Calculated properties

N12 predicts that Mn substituting for Cr in ScCrO4 [I41/amd] (1 in 6) has a N(E) within ~0.4 eV of E_F of 0.374 states/eV per atom, a spin polarisation in the vicinity of the Fermi level of 81.65 %, a total spin magnetic moment of the cell of 6.923 μ_B and a largest local spin magnetic moment μ_spin of 1.524 μ_B. SG4 predicts that Hf substituting for W in WAl5 [C2/c] (1 in 6) has a N(E) within ~0.4 eV of E_F of 0.241 states/eV per atom. GGA-PBEsol gives SrGaP2O8 [C2/m] a N(E) within ~0.4 eV of E_F of 0.630 states/eV per atom. r²SCAN predicts that a neutral Au vacancy (7-fold site) in Mg4Au3Bi [R-3m] (32-atom cell) has a N(E) within ~0.4 eV of E_F of 0.262 states/eV per atom. GGA-PBEsol gives Mg on the Mn site (Mg_Mn) in NbVMn2 [#123] (dopant: Mg, 12.5%) a N(E) within ~0.4 eV of E_F of 0.683 states/eV per atom. HSE gives Pd5SnGe [#123] a N(E) within ~0.4 eV of E_F of 0.165 states/eV per atom. HSE predicts that Ag on the Pt site (Ag_Pt) (12-fold site) in Pt5InGe [#123] (1/20 substitution) has a N(E) within ~0.4 eV of E_F of 0.260 states/eV per atom. HSE gives Y8GaGe3Te4 [#166] a N(E) within ~0.4 eV of E_F of 0.312 states/eV per atom. r2SCAN+SOC predicts that neutral Sc on the Zr site (Sc_Zr) in ScZrSi [#129] (24-atom host supercell) has a N(E) within ~0.4 eV of E_F of 0.684 states/eV per atom. r2SCAN+rVV10 predicts that Co2Pd4Ni5 [C2/m] has a N(E) within ~0.4 eV of E_F of 0.953 states/eV per atom, a spin polarisation in the vicinity of the Fermi level of -70.60 % and a largest local spin magnetic moment μ_spin of 2.151 μ_B. r2SCAN+SOC gives neutral In on the Au site (In_Au) in Au3In4 [#220] (28-atom host supercell) a N(E) within ~0.4 eV of E_F of 0.329 states/eV per atom. GGA-PBEsol predicts that TiMn7In [#44] (remark: doubtful) has a N(E) within ~0.4 eV of E_F of 1.067 states/eV per atom, a spin polarisation in the vicinity of the Fermi level of 9.43 % and a largest local spin magnetic moment μ_spin of 2.773 μ_B. r2SCAN+rVV10 gives Ni on the Zn site (Ni_Zn) (4-fold site) in CaZn3Al [#107] (1/15 substitution) a N(E) within ~0.4 eV of E_F of 0.415 states/eV per atom. r2SCAN+SOC predicts that Ba2Sc2Sb2P [I4/mmm] has a N(E) within ~0.4 eV of E_F of 0.811 states/eV per atom. r²SCAN gives a neutral Zn vacancy in Hf2Fe2Zn [P4/mbm] (30-atom cell) a N(E) within ~0.4 eV of E_F of 0.800 states/eV per atom, a spin polarisation in the vicinity of the Fermi level of -9.72 %, a total spin magnetic moment of the cell of 20.51 μ_B and a largest local spin magnetic moment μ_spin of 2.298 μ_B. DFT-LDA predicts that the neutral Y vacancy (V_Y) (20-fold site) in YCuAl2 [#12] (36-atom host supercell) has a N(E) within ~0.4 eV of E_F of 0.547 states/eV per atom.